Sn2GeSi7 (space group #8) (+2% biaxial strain in the (010) plane) was studied in DFT-PBE (remark: doubtful: the gap is so narrow that the bands may be inverted), where its electron effective mass equals 0.27 m0.

Within DFT-PBEsol, HgZnS2 (space group P63mc) (+2.4% uniaxial strain along [11-20], other dimensions held) (remark: without LO-TO splitting) is found to have a top zone-centre optical mode of 319 cm-1.